First-principles data

crystal, space group, case, functional, remark, result, experiment
strontium pyroniobate (Sr2Nb2O7), Cmc21, uniaxial strain ∥ [001]: -1.6%, HSE06, -, calculated band gap Eg 4.09 eV, "unstrained Sr2Nb2O7 ((110) layered perovskite, Cmc21): band gap 4.1 eV"
Ga2PAs, Cm, -, PBEsol, doubtful, one-third of the trace of the high-frequency dielectric tensor 12.07; orientationally averaged refractive index in the long-wavelength limit 3.474, -